DFT results

## BaAl₄S₇ (Pmn2₁, no. 31), S_{Al}, site 4b at 0.25 0.18 0.42
DD-RSH-CAM results
remark: further charges may be stable
(3+/2+) thermodynamic transition level above the valence band edge: 1.08 eV
(3+/2+) thermodynamic transition level below the conduction band edge: 3.85 eV
(2+/+) thermodynamic transition level above the valence band edge: 1.09 eV
(2+/+) thermodynamic transition level below the conduction band edge: 3.83 eV
(+/0) thermodynamic transition level above the valence band edge: 1.51 eV
(+/0) thermodynamic transition level below the conduction band edge: 3.41 eV

## Mg₂NbN₃ (C2/c, no. 15), W_{Nb}
DD-RSH-CAM results
remark: further charges may be stable
(+/0) thermodynamic transition level above the valence band edge: 2.20 eV
(+/0) thermodynamic transition level below the conduction band edge: 0.59 eV

## orthorhombic perovskite YGaO₃, Cr_{Ga}
HSE06 results
(0/-) thermodynamic transition level above the valence band edge: 5.30 eV
(0/-) thermodynamic transition level below the conduction band edge: 0.51 eV

## orthorhombic As₂O₅, Vac_{As}, site 4a at 0.12 0.65 0.9
r²SCAN with HSE06 band edges results
remark: further charges may be stable
(3-/4-) thermodynamic transition level above the valence band edge: 3.40 eV
(3-/4-) thermodynamic transition level below the conduction band edge: 0.37 eV

## baddeleyite-type HfO₂, Ca_{Hf}–Sr_{Hf} pair
r2SCAN results
remark: the host may rearrange around Ca_Hf–Sr_Hf(-2)
(2-/4-) thermodynamic transition level above the valence band edge: 1.37 eV

## alpha-SnSe (Pnma), F on Se's site
DD-RSH-CAM results
remark: further charges may be stable
(+/0) thermodynamic transition level above the valence band edge: 0.97 eV
(+/0) thermodynamic transition level below the conduction band edge: 0.00 eV

## Cs₃Pr₂PmS₆ (C2/m, no. 12), Pm_{Pr}
r²SCAN+rVV10 with HSE06 band edges results
remark: 4f levels left out
(2+/+) thermodynamic transition level above the valence band edge: 0.00 eV
(2+/+) thermodynamic transition level below the conduction band edge: 3.00 eV
(+/0) thermodynamic transition level above the valence band edge: 0.12 eV
(+/0) thermodynamic transition level below the conduction band edge: 2.89 eV

## low quartz (SiO₂), F_{O}–Mg_{Si} pair
PBE0 results
(0/-) thermodynamic transition level above the valence band edge: 2.33 eV

## Sr2ZnO3 (Pnma), Li on Zn's site
DD-RSH-CAM results
(+/0) thermodynamic transition level above the valence band edge: 1.63 eV
(+/0) thermodynamic transition level below the conduction band edge: 4.15 eV
(0/-) thermodynamic transition level above the valence band edge: 1.74 eV
(0/-) thermodynamic transition level below the conduction band edge: 4.04 eV

## CuScSb₂S₅ (Cmc2₁, no. 36), F_{S}, site 4a at 0 0.15 0.43
r²SCAN+rVV10 with HSE06 band edges results
(+/-) thermodynamic transition level above the valence band edge: 1.14 eV
(+/-) thermodynamic transition level below the conduction band edge: 0.43 eV

## KNb₃O₈ (Cmcm, no. 63), W_{Nb}, site 8f at 0 0.37 0.06
HSE06 results
remark: further charges may be stable
(+/0) thermodynamic transition level above the valence band edge: 3.59 eV
(+/0) thermodynamic transition level below the conduction band edge: 0.53 eV

## GaAs, Be_{Ga}–Hᵢ pair
r2SCAN results
remark: at or just beyond a band edge in HSE06
(0/2-) thermodynamic transition level above the valence band edge: 1.20 eV